Computed values

With GGA-PBEsol, we obtain for a 2D sheet of ordered Bi3SbSe3.5S2.5 a mixing energy relative to isostructural Bi3SbSe6 and Bi3SbS6 sheets of 5.773 meV per atom.